Calculated properties

Crystal, Symmetry, Case, Functional, Remark, Result
IGZO, "P2/m, monoclinic", "N_{O}-Zn_{Ga} associate, Ga and Zn ordered in rows, charge +3, spin 1/2, on the O site with 1 Ga and 3 In at a mean 2.15 Å, about C1 symmetry, nucleus: Zn with 4 O at 1.94 to 2.19 Å, 3.01 Å from the atom with the most spin", HSE06, -, ⁶⁷Zn electric quadrupole coupling e²qQ/h 28.1 MHz; electric field gradient asymmetry parameter 0.31; N↑ − N↓ in the atom's Voronoi cell 0.013 electrons; s-orbital spin population in the atom's PAW sphere 0.003 electrons; net p-electron spin within the atom's projector augmented-wave sphere 0.006 electrons; d-projected spin magnetization within the atom's PAW sphere 0.003 electrons
zinc oxide, -, "N_{O} center, charge 0, spin 1/2, about Cs symmetry, nucleus: Zn with 1 N at 1.96 Å and 3 O at 1.97 to 1.99 Å, 1.96 Å from the atom with the most spin", DD-PBE0 on HSE06 geometries, its structure isn't quite that of the measured centre, ⁶⁷Zn electric quadrupole coupling e²qQ/h -8.40 MHz; N↑ − N↓ in the atom's Voronoi cell 0.023 electrons